We ran HSE12 on the In3Al2N2P3(11-20) surface [R3m, No. 160] (film thickness 5.7 Å) and found that its EA is 4.2 eV.
When a sheet of MoSSe [Pnnm] (1 layer) is calculated with rVV10, the EA is 4.2 eV.
We ran HSE12s+SOC on the Al2B2N3As(010) surface [Cm, No. 8] (film thickness 6.6 Å) (remark: doubtful: this k-mesh is coarse for a metal) and found that its EA is 3.2 eV.
When a (100) film of CsRbCaCl4 (about 8 Å thick) is calculated with r²SCAN, the EA is 0.9 eV.
When the (100) surface of sodium aluminum selenide (NaAlSe2) [I4/mcm, No. 140] (film thickness 3.8 Å) is calculated with r2SCAN+D3(BJ)-ATM, the EA is 2.7 eV.
When the TlSe-type thallium monosulfide(101) surface (film thickness 5.1 Å) is calculated with r²SCAN, the EA is 3.4 eV.
We ran HSE on the (11-20) surface of LiLuTe2 [R-3m] (6.3 Å film) and found that its EA is 3.3 eV.
When a sheet of CdI2-type vanadium(II) bromide (layer count 1) is calculated with DFT-LDA (remark: not the ground state), the EA is 3.8 eV.